DFT results

According to r²SCAN+rVV10, a (011̄1) slab of Sn₂LiTe₃ (space group P3̄m1) has a workfunction of 4.71 eV.